Calculated properties

## ZrNI [P4/nmm, No. 129]
optB88-vdW+U results
computed smallest direct gap: 1.792 eV

## intermetallic Ti10Mn8FeMo [I4/mmm, No. 139]
PBEsol results
remark: doubtful
density of states within about 0.4 eV of the Fermi level: 1.264 states/eV per atom

## Ag2CoGeSe4 [Pmn21], spins up-up-down-down
rev-vdW-DF2 results
net magnetic moment: 0.00 μB per atom

## IrSiP [Pmn21, No. 31], ε_biax = +1.5% in the (010) plane
PBEsol results
energy relative to the unstrained cell: 6.930 meV/atom
mean in-plane stress, positive in tension: 4.950 GPa